First-principles data

Within a mean-field microkinetic model on RPBE//rev-vdW-DF2 (worse than guessing on published processes), NiCl2/SiH4 thermal ALD of NiSi (NiCl2 dosed first) on Ni/Si-terminated NiSi(111) (doses: 10 Pa for 2 s then 100 Pa for 10 s, with 5 s purges) (remark: this model missed its lab check; growth from the precursor alone may be false; some by-products' volatility is assumed; self-limited growth, off the film's composition; the amount may depend on the film's assumed reach) is found to have a net GPC (Ni, 200 °C) of 1.5 atoms/nm², a net GPC (Si, 200 °C) of 0.70 atoms/nm², a net GPC (Ni, 300 °C) of 5.2 atoms/nm², a net GPC (Si, 300 °C) of 2.6 atoms/nm², a net GPC (Ni, 400 °C) of 7.9 atoms/nm² and a net GPC (Si, 400 °C) of 5.2 atoms/nm². Within a mean-field microkinetic model on rev-vdW-DF2 (worse than guessing on published processes), thermal ALD of NiSi2 on Si-terminated NiSi2(111) from NiCp2, then SiH2Cl2 (doses: 10 Pa for 2 s then 100 Pa for 10 s, with 5 s purges) (remark: this model missed its lab check; growth from the precursor alone may be false; the model has no sink for the precursor's carbon, so any that stays limits growth; some by-products' volatility is assumed; saturation is unsure, as dense layers rebuild the surface; no growth of NiSi2, with solid C favoured; that may be false, as this functional puts deposition too far uphill; not yet steady) is found to have a net GPC (Ni, 300 °C) of 0.017 atoms/nm² and a net GPC (Si, 300 °C) of 0.0071 atoms/nm². thermal ALD of Ni2Si on Ni-terminated δ-Ni2Si(100) (axes b < a < c) from Ni(iPr-amd)2, then SiH3CH3 (doses: 10 Pa for 2 s then 100 Pa for 10 s, with 5 s purges, iPr-amd: N,N'-diisopropylacetamidinate) was studied in a mean-field microkinetic model on optB88-vdW//rev-vdW-DF2 (worse than guessing on published processes) (remark: this model missed its lab check; growth from the precursor alone may be false; the model has no sink for the precursor's carbon, so any that stays limits growth; saturation is unsure, as dense layers rebuild the surface; unlimited, CVD-like growth from an endless supply of gas, off the film's composition, with solid C favoured; the amount may depend on the film's assumed reach; the precursor alone deposits more if its residues can form a compound), where its net GPC (Ni, 300 °C) equals 240 atoms/nm² and its net GPC (Si, 300 °C) equals 470 atoms/nm².